Crystal	Space group	System	Theory	Remark	Result	experiment
anti-CdI2-type tantalum hemicarbide	-	-	PW91	-	density of states within about 0.2 eV of the Fermi energy 0.239 states/eV per atom; Fermi-surface average of vF 4.392 10⁵ m/s	-
rhombohedral bismuth	#166	-	DFT (PBE)	without LO-TO splitting	highest Γ-point phonon frequency 101 cm⁻¹	highest zone-centre phonon = 90 cm⁻¹ (rhombohedral, single crystal, 300 K, Raman scattering)
K4GeCS6	Cm	on the lattice of Ag4GeCS6	DFT (PBE)	-	calculated minimum vertical band gap 1.845 eV	-
PbCdSn2S4	C2/m	-1.5% biaxial strain in the (100) plane	DFT-LDA	-	calculated bandgap 0.21 eV	-